When ZnNi4O5 (C2/m) is calculated with r²SCAN+U, the largest atomic magnetic moment is 1.67 μ_B, the magnetization is 0.00 T and the magnetic energy difference ΔE = E_other − E_FM (lowest-energy other order) is -80.9 meV per magnetic atom.